DFT results

SnV2Br6 in P2/m, monoclinic was studied in r2SCAN+rVV10, where its maximum on-site magnetic moment equals 2.50 μB, its J_s equals 0.00 T and its energetic preference for ferromagnetism over the lowest-lying alternative ordering equals -105.3 meV per magnetic atom.
Within DFT-r2SCAN, AgMnPd14S16 in C2 (remark: the magnetic order is undecided) is found to have a maximum on-site magnetic moment of 4.09 μB, a J_s of 0.00 T, an abs((N_↑ − N_↓)/(N_↑ + N_↓)) at E_F of 0.00 % and an energetic preference for ferromagnetism over the lowest-lying alternative ordering of -3.9 meV per magnetic atom.
Within DFT-HSE06, CuHf3V8O24 in P-1, triclinic (remark: the magnetic order is undecided) is found to have a maximum on-site magnetic moment of 0.75 μB, a J_s of 0.12 T and an energetic preference for ferromagnetism over the lowest-lying alternative ordering of -9 meV per magnetic atom.
Tc2Fe in I4/mmm, tetragonal was studied in OFR2 (remark: the magnetic order is undecided), where its maximum on-site magnetic moment equals 2.64 μB, its J_s equals 0.91 T, its abs((N_↑ − N_↓)/(N_↑ + N_↓)) at E_F equals 2 % and its energetic preference for ferromagnetism over the lowest-lying alternative ordering equals 2 meV per magnetic atom.
VSb2I2 in P-3m1, trigonal was studied in r2SCAN+rVV10, where its maximum on-site magnetic moment equals 2.66 μB, its J_s equals 0.00 T and its energetic preference for ferromagnetism over the lowest-lying alternative ordering equals -6 meV per magnetic atom.
Within DFT-r2SCAN, GdPaZr4O12 in C2/m, monoclinic (remark: the magnetic order is undecided) is found to have a maximum on-site magnetic moment of 6.87 μB, a J_s of 0.39 T and an energetic preference for ferromagnetism over the lowest-lying alternative ordering of -1 meV per magnetic atom.
Sc2ZrN3 in P63/mmc, hexagonal was studied in DFT-r2SCAN, where its maximum on-site magnetic moment equals 0.22 μB, its J_s equals 0.00 T, its abs((N_↑ − N_↓)/(N_↑ + N_↓)) at E_F equals 0.00 % and its energetic preference for ferromagnetism over the lowest-lying alternative ordering equals -9 meV per magnetic atom.
MnNiP in Pnma, orthorhombic was studied in DFT-r2SCAN, where its maximum on-site magnetic moment equals 3.44 μB, its J_s equals 0.00 T, its abs((N_↑ − N_↓)/(N_↑ + N_↓)) at E_F equals 0.00 % and its energetic preference for ferromagnetism over the lowest-lying alternative ordering equals -63 meV per magnetic atom.